Simulation summary

Crystal	Case	Functional	Remark	C_Q (e²qQ/h) of ²H [MHz]	Electric field gradient asymmetry parameter
amorphous InGaZnO4 (a-InGaZnO4)	H atom (neighbours Zn at 1.75 Å (which has 3 O), In at 2.01 Å (4 O); nearest O at 2.70 and 2.78 Å) at an O vacancy holding one H (charge +1; as H on metal; the missing O was bonded to 1 In and 2 Zn; nearest metals Zn at 2.0 Å, In at 2.1 Å, Zn at 2.3 Å, Ga at 2.8 Å and Ga at 3.0 Å)	DFT-r2SCAN	such values missed their lab check, which had only other elements; a learned potential made the glass	0.049	0.16